First-principles data

monoclinic ordered PtSi0.25Ge0.75 in Pm; DFT (r2SCAN); DOS within ~0.4 eV of EF: 0.250 states/eV per atom
Ti2AlC MAX phase in P6_3/mmc; DFT-LDA; DOS within ~0.4 eV of EF: 0.398 states/eV per atom
tetragonal Te in P4/mmm, substitutional Se (Se_Te) (site 1 of 2), Se doping level: 6.25%; DFT (PBEsol); DOS within ~0.4 eV of EF: 0.533 states/eV per atom
monoclinic Re1 S3 Te1 W1 in P2_1/m, Se substitutional on S (Se_S) (site 3 of 3), 1/12 substitution; rVV10; DOS within ~0.4 eV of EF: 0.406 states/eV per atom
monoclinic ordered Hf0.8Zr0.2N in C2/m, neutral H interstitial (H_i), supercell size: 30 atoms; LAK; DOS within ~0.4 eV of EF: 0.273 states/eV per atom
Cd1 Ni1 Te4 Ti1, neutral Cd monovacancy (V_Cd) in a sheet, supercell size: 28 atoms; DFT (PBE); DOS within ~0.4 eV of EF: 0.871 states/eV per atom; spin polarization near the Fermi level: 0.10 %; maximum spin magnetic moment on a single atom: 0.441 μ_B
InB3P2Sb2 in Pm, Se substituting for Sb (3-fold site), 25% Se; PW91; DOS within ~0.4 eV of EF: 0.239 states/eV per atom
monoclinic Hf3 Se4 Te4 Zr1 in Cm; PBE+D3(BJ); DOS within ~0.4 eV of EF: 0.228 states/eV per atom
tetragonal Cu7 Ir1 in P4/mmm, neutral Ir monovacancy (V_Ir), supercell size: 32 atoms; DFT (PBEsol); DOS within ~0.4 eV of EF: 0.469 states/eV per atom
B2 ScRu in Pm-3m; rSCAN (remark: doubtful); DOS within ~0.4 eV of EF: 0.774 states/eV per atom
Ni2PdSb4 in C2/m; DFT (PBE); DOS within ~0.4 eV of EF: 0.515 states/eV per atom
hexagonal Re1 S4 Sn1 in P-6m2, Cl substitutional on S (Cl_S) (next to 3 Re), 1/16 substitution; DFT-LDA; DOS within ~0.4 eV of EF: 0.476 states/eV per atom
Zr2NbC2N in P-3m1, W substituting for Nb, 1 in 4; DFT (PBEsol); DOS within ~0.4 eV of EF: 0.276 states/eV per atom
MgZrInC in P-6m2, B substituting for C, 1 in 8; DFT (PBEsol); DOS within ~0.4 eV of EF: 0.331 states/eV per atom
C14 Laves phase MgZn2, Pb substitutional on Mg (Pb_Mg), 1/12 substitution; PW91; DOS within ~0.4 eV of EF: 0.262 states/eV per atom
hexagonal Laves phase NbCr2; DFT (PBE); DOS within ~0.4 eV of EF: 1.115 states/eV per atom
delta1-MoN, W substitutional on Mo (W_Mo), W doping level: 5.56%; DFT (PBE); DOS within ~0.4 eV of EF: 0.564 states/eV per atom
WMoC2 in Pmm2, Nb substituting for Mo, 25% Nb; DFT (PBE); DOS within ~0.4 eV of EF: 0.267 states/eV per atom
trigonal Al1 As1 Ga1 N1 in P3m1, neutral Al monovacancy (V_Al), supercell size: 36 atoms; DFT-LDA; DOS within ~0.4 eV of EF: 0.125 states/eV per atom
trigonal S2 Se2 Ti1 Zr1 in P-3m1, neutral antisite S on the Se sublattice (S_Se), supercell size: 24 atoms; DFT-LDA (remark: doubtful); DOS within ~0.4 eV of EF: 0.285 states/eV per atom
Hf3 S2 Se2 Te2, As substitutional on Te (As_Te) in a sheet, 1/6 substitution; DFT (PBEsol); DOS within ~0.4 eV of EF: 0.140 states/eV per atom
rhombohedral C2 Si3 in R-3m, neutral C monovacancy (V_C) (site 2 of 2), supercell size: 40 atoms; DFT (PBE); DOS within ~0.4 eV of EF: 0.208 states/eV per atom
In4Sn3Pb in I-42m; r2SCAN+rVV10; DOS within ~0.4 eV of EF: 0.523 states/eV per atom
AgPt3Au2 in C2, Li substituting for Pt (site 2 of 3), 5.56% Li; DFT (PBEsol); DOS within ~0.4 eV of EF: 0.764 states/eV per atom